r²SCAN predicts that Pd5AgBi2 (space group I4/mmm) has a states at the Fermi level per eV per atom of its element (Pd 4d) of 0.28, a states at the Fermi level per eV per atom of its element (Ag 4d) of 0.048, a states at the Fermi level per eV per atom of its element (Bi 6s) of 0.069 and a states at the Fermi level per eV per atom of its element (Bi 6p) of 0.39.